Simulation summary

At the PBEsol (partly with r²SCAN force constants) + T-matrix and Boltzmann transport level, a niobium atom occupying a carbon lattice site in 3C-silicon carbide (1E20 defects/cm3 of charge +3, Nb shifted off its lattice site (interstitial-like, adjacent vacancy), no phonon scattering by carriers, single-mode RTA, 300 K) (remark: the same calculation in r2SCAN missed its lab check on dopants that give free carriers; the defect's scattering is probably a little low; may not be converged in the phonon mesh) shows a phonon frequency f_50 at 50% of the accumulated κph of 1.8 THz and a phonon mean free path ℓ at which the normalised accumulated κ is 50% of 2800 nm.